Computed values

LiMnF4 (P21/c) was studied in r2SCAN+U, where its mean on site force constant (Li) equals 44 N/m, its mean on site force constant (Mn) equals 421 N/m and its mean on site force constant (F) equals 128 N/m. Within r2SCAN+U, Sr2InWO6 (P21/c) is found to have a mean on site force constant (Sr) of 110 N/m, a mean on site force constant (In) of 280 N/m, a mean on site force constant (W) of 540 N/m and a mean on site force constant (O) of 183 N/m. Within r2SCAN, AuF3 (R-3c) is found to have a mean on site force constant (Au) of 391 N/m and a mean on site force constant (F) of 81 N/m. double perovskite Ba2InTaO6 was studied in r2SCAN, where its mean on site force constant (Ba) equals 99 N/m, its mean on site force constant (In) equals 273 N/m, its mean on site force constant (Ta) equals 486 N/m and its mean on site force constant (O) equals 176 N/m. Within r2SCAN+rVV10, Mn3PSe8 (R-3m) is found to have a mean on site force constant (Mn) of 185 N/m, a mean on site force constant (P) of 132 N/m and a mean on site force constant (Se) of 115 N/m. Within r2SCAN+U, MgFe2O4 (magnesium iron oxide) (Fd-3m) is found to have a mean on site force constant (Mg) of 187 N/m, a mean on site force constant (Fe) of 248 N/m and a mean on site force constant (O) of 199 N/m. BaCr4S7 (barium chromium sulfide) (P21/c) was studied in r2SCAN, where its mean on site force constant (Ba) equals 38 N/m, its mean on site force constant (Cr) equals 179 N/m and its mean on site force constant (S) equals 136 N/m. Within r2SCAN, Sr4Sb6O19 (I23) is found to have a mean on site force constant (Sr) of 93 N/m, a mean on site force constant (Sb) of 608 N/m and a mean on site force constant (O) of 232 N/m.